With HSE, we obtain for ThBaF$_6$ (space group Fm-3m) a calculated band gap of 8.36 eV. With PET-OMAD-S (machine-learned potential), we obtain for B$_2$CSe (space group I-42d) a c$_{44}$ of 212.0 GPa, a Hill-averaged Poisson ratio of 0.147, a polycrystalline longitudinal elastic wave velocity v$_l$ of 9.585 km/s, a v$_t$ (polycrystal) of 6.163 km/s and an elastic-constant Debye temperature T$_D$ of 944.3 K. Calculations on GaTaP (space group P4/nmm) with r2SCAN+SOC yield an enthalpy of formation of -0.50 eV atom⁻¹. Calculations on LaY2NC2 (space group P-3m1) (+2% biaxial strain in the (0001) plane) with GGA-PBEsol (remark: without LO-TO splitting) yield a highest optical phonon frequency at Γ of 442 cm⁻¹. Calculations on In (space group I4/mmm) (+1.5% biaxial strain in the (100) plane) with HSE yield a calculated band gap of 0.00 eV. Experiment gives unstrained In (I4/mmm) a band gap of 0 eV (a metal, no gap). With r²SCAN, we obtain for ZrIrCu (space group Cmcm) a softest optical mode frequency at q = 0 (negative if unstable) of 95.14 cm⁻¹. Calculations on VTi$_3$C$_2$Ge$_2$ (space group P3m1) with GGA-PBEsol yield an incompressibility of 178 GPa. Calculations on BaSrS2O8 (space group R-3) (at 15 GPa) with r²SCAN yield a V/N of 12.1 A^3/atom.